DFT results

Task: estimate the r2SCAN result for Cr on Al's site in zinc-blende AlAs in F-43m (in its lowest form at each charge) (remark: not checked against measurements).
Answer: lowest principal value of the elastic dipole (positive if it expands the crystal) (charge -1, Fermi level at the valence band top) -1.2 eV, middle principal value of the elastic dipole (positive if it expands the crystal) (charge -1, Fermi level at the valence band top) 3.2 eV and highest principal value of the elastic dipole (positive if it expands the crystal) (charge -1, Fermi level at the valence band top) 3.2 eV

Task: estimate the r2SCAN+rVV10 result for the reaction Cu* + Cl* + H2(g) → Cu vacancy + CuH(g) + HCl(g) at a top Cu atom (originally bonded to 3 Cl) on (110) surface of CuCl (simulation cell with a 1.60 nm² cross-section parallel to the surface) (remark: this method missed its lab check on which materials etch; the whole slab distorted, so it may not be the real surface).
Answer: overall reaction energy per atom removed 4.06 eV

Q: What does r2SCAN+rVV10//rev-vdW-DF2 give for the reaction CH3CH2OH* → CH3CHOH* + H* on Ru(0001) precovered with 2.9 PF3 per nm² (1.02 nm² cell) (remark: the same calculation in rev-vdW-DF2 missed its lab check on clean surfaces' barriers; any barrier to entering the layer is left out)?
A: The energy of the transition state relative to the gas-phase reactant is -0.45 eV.

Task: estimate the RPBE//r2SCAN+rVV10 result for the reaction C2H5* + H* → C2H6(g) (recombinative desorption) at two top atoms that face each other across a trough (Al-C2H5 and N-H) on otherwise clean AlN(10-10) (1.23 nm² cell) (remark: not checked against measurements; the initial surface has a lower form).
Answer: reaction energy (to the separated products) 0.49 eV

Q: What does PBEsol give for structurally amorphous Mo54Si36N10 (quenched from the melt) (remark: a learned potential made the glass)?
A: The shortest distance from N to the nearest N is 2.51 Å, the shortest distance from N to the nearest Si is 1.73 Å, the shortest distance from N to the nearest Mo is 1.94 Å, the shortest distance from Si to the nearest Si is 2.31 Å, the shortest distance from Si to the nearest Mo is 2.37 Å and the shortest distance from Mo to the nearest Mo is 2.48 Å.

Task: estimate the r2SCAN result for an O atom (bonded to 2 In and 1 Zn; 3.92 Å from the defect) at an O vacancy with one H 2.9 Å away (charge -1; as H on metal; the missing O was bonded to 2 In, 1 Ga and 1 Zn; the metals nearest to the vacant site are Ga at 1.6 Å, In at 1.9 Å, Zn at 2.3 Å, In at 2.3 Å and Zn at 3.0 Å) in a-InGaZnO (In:Ga:Zn = 2:1:1) (remark: not checked against measurements; a learned potential made the glass; it may ionize in a larger cell; metals trap two of the electrons, and in HSE06 such forms are almost never as stable as charge +1; without the cell's charged background, about 0.2 eV higher per unit of positive charge; with the core hole its sign may differ).
Answer: initial-state O 1s binding-energy shift (relative to its element's mean in the defect-free film) -0.42 eV and initial-state O 1s binding-energy shift (relative to the same atom without the defect) -0.02 eV

Task: estimate the r2SCAN result for 3C-SiC (space group F-43m) with 1.56% of the C atoms replaced by Tl (7.6×10²⁰ cm⁻³) (periodically repeated neutral dopants, lattice constants fixed at the undoped r2SCAN values, no SOC) (remark: not checked against measurements; its carriers are neither clearly free nor bound).
Answer: calculated change in the band gap on doping (between the host-like band edges) 0.110 eV

Task: estimate the rev-vdW-DF2 result for the surface reaction CHCC* → CH* + C2* on η2 CuAl(001) (Al/Cu termination, b < c < a setting) (remark: the surface itself rearranges; a much lower path may exist).
Answer: C-C distance in the transition state (breaking bond) 1.93 Å, magnitude of the transition state's imaginary frequency (rigid slab) 244 cm-1, net Bader charge on the adsorbate in the transition state -3.14 e and zero-point correction to the forward barrier -0.10 eV